First-principles data

Calculations on anatase TiO$_2$ [I4$_1$/amd] (started as C2/c) with MACE-MPA-0 (machine-learned potential) yield a total energy with respect to the anatase phase of 0.000 meV/atom.